SCAN run on RaSrSeTe (space group R3m, #160) finished: V/N = 38.6 Å³/atom